[PW91] iron diantimonide (001) surface (Pnnm), d_slab = 4.7 Å (remark: doubtful): calculated band gap = 0.00 eV [experiment: bulk FeSb2 (Pnnm): band gap 0.05 eV]
[LDA] WGeSi (100) surface (I4mm), d_slab = 9.8 Å (remark: doubtful: it includes the strain energy of another functional's geometry): surface energy = 2.65 J/m2
[HSE06@PBE] InGa₂Al₃N₆ (Pm), neutral nitrogen-on-aluminum antisite defect (N_Al) (site 3 of 3), supercell of 24 atoms: calculated widest gap near the Fermi level = 2.034 eV, calculated gap between filled and empty levels = 2.034 eV
[HSE03] chalcopyrite copper aluminium diselenide (110) surface (I4̄2d), d_slab = 7.9 Å: ionization potential = 6.00 eV